Calculated properties

| formula | case | theory | remark | ΔETS (vs. separated reactants) [eV] | reaction barrier from the adsorbed state [eV] | inhibitor-induced shift in transition-state energy (inhibited minus uninhibited surface, each at its best site) [eV] | reaction energy from the separated reactants to the adsorbed products [eV] | ΔE_rxn (separated reactants → separated products) [eV] |
|---|---|---|---|---|---|---|---|---|
| amorphous SiO2 with 4.1 OH per nm² | reaction O-H* + HfCp(NMe2)3 → O-Hf(C5H5)(NMe2)2* + HNMe2 (HfCp(NMe2)3 = (cyclopentadienyl)tris(dimethylamido)hafnium) at a full inhibitor layer of butylphosphonic acid (bound by BuPO3H2 + OH* → PC4H10O3* + H2O; 3.4 per nm²), less one molecule per cell,, 1.45 nm² cell | rev-vdW-DF2//r2SCAN+rVV10 | not checked against measurements; a spectator ligand has slipped on or left its metal; one patch of a glass that a learned potential made; the slab has a lower form | 0.34 | 1.28 | 1.80 | 0.10 | -0.14 |